r2SCAN+rVV10 predicts that a gain peak (mostly the O-H stretch of weakly hydrogen-bonded OH bonded to Si; the lower in wavenumber of 2 such) in the infrared difference spectrum (after less before, reacting groups only, field normal to the surface, 20 cm-1 line width) of the step Hf-O-H* + AlMe3 → Hf-O-AlMe2* + CH4 (earlier: HfCl4 binds at O-H and loses Cl as HCl, then H2O replaces the grafted group's Cl with OH, releasing HCl (three times)) on α-cristobalite SiO2(101) with a single-silanol density of 4.9 nm⁻² (in-plane cell area of 1.6 nm²) (remark: such values missed their lab check in r2SCAN+rVV10; the product may have lower forms) has a harmonic vibrational frequency of 3701 cm^-1.